{"compound": "TbCu4Au", "space_group": "F-43m", "method": "r²SCAN", "states at Fermi level with spin-orbit coupling [per eV per atom]": 0.50}